Calculated properties

According to RPBE, B2H6(ads) on clean W(110) (molecular adsorbate, areal density 0.88 nm⁻²) (remark: partly dissociated, with a bond stretched by over 18%; at best metastable, as a reacted form is lower in r2SCAN+rVV10) has a shortest bond from adsorbate H to surface W of 1.81 Å.
At the vdW-DF2 level, atomic H adsorbed on bare tetragonal W2N(001), of the β-Mo2N type (θ = 0.68 nm⁻²) (remark: the surface is metastable, as it has a lower form) shows a shortest bond from adsorbate H to surface W of 1.75 Å.